Simulation summary

* trigonal Cd2BaCSe (P3m1): PBE lowest zone-center optical phonon frequency (negative if imaginary) 67.82 cm^-1
* hexagonal Al2Th (P6/mmm), uniaxial strain ε = +2.4% along [0001]: r2SCAN lowest zone-center optical phonon frequency (negative if imaginary) 134.5 cm^-1
* Ta2O5 (Cmmm), +2% uniaxial strain along [010], other dimensions held: PBEsol lowest zone-center optical phonon frequency (negative if imaginary) 42.33 cm^-1
* orthorhombic InBPSb (Pmm2): PBE lowest zone-center optical phonon frequency (negative if imaginary) 48.98 cm^-1
* W2S3Se (P-3m1), +1.2% biaxial strain in the (0001) plane: PBE+D3(BJ) lowest zone-center optical phonon frequency (negative if imaginary) 18.61 cm^-1
* trigonal GaSbN2 (P3m1), at 0.5 gigapascals: PET-OMat-S (machine-learned potential) lowest zone-center optical phonon frequency (negative if imaginary) 60.81 cm^-1
* trigonal Ga3InTe4 (P3m1): PBE+D3(BJ) lowest zone-center optical phonon frequency (negative if imaginary) 18.56 cm^-1
* orthorhombic B2NP (Cmm2): PBE+D3(BJ) lowest zone-center optical phonon frequency (negative if imaginary) 69.00 cm^-1
* rhombohedral Sn2MgCdO6 (R3): MACE-MPA-0 (machine-learned potential) lowest zone-center optical phonon frequency (negative if imaginary) 115.9 cm^-1
* orthorhombic NiPdCoFe (Pmmm): PBEsol lowest zone-center optical phonon frequency (negative if imaginary) 145.0 cm^-1
* NaCl-type cesium fluoride, (001) biaxial strain, ε = +1%: PBE lowest zone-center optical phonon frequency (negative if imaginary) 90.70 cm^-1
* rhombohedral GaAu4La2Sb (R-3m): PET-MAD-S 1.6 (machine-learned potential) lowest zone-center optical phonon frequency (negative if imaginary) 18.41 cm^-1